When the conversion of surface-bound Si2H6 to surface-bound SiH3SiH2 and one H adatom on Rh(211) with acac preadsorbed at an areal density of 1.7 nm⁻² (1.78 nm² cell, acac: acetylacetonate) is calculated with r2SCAN+rVV10//rev-vdW-DF2 (remark: the same calculation in rev-vdW-DF2 missed its lab check on clean surfaces' barriers; only an estimate, as no saddle converged; the slab's lower magnetic state isn't used), the reverse activation barrier from the separately adsorbed products is 4.16 eV and the energy of the transition state relative to the gas-phase reactant is 1.46 eV.
We ran optB88-vdW//rev-vdW-DF2 on NiCl2(ad) → NiCl(ad) + Cl(ad) on Al/Ni-terminated NiAl(110) precovered with C2H5 at 5.3 × 10¹⁴ cm⁻² (0.94 nm² cell) (remark: the same calculation in rev-vdW-DF2 missed its lab check on clean surfaces' barriers; an adsorbed state may be short-lived; the layer rearranges into a lower form than its reference; the layer has a lower arrangement that the search missed; the saddle has no imaginary mode on a rigid slab; counts from the reactant's rearranged layer; the top may be too high, as its layer is in a higher form than the reactant's) and found that its reverse activation barrier from the separately adsorbed products is 1.14 eV.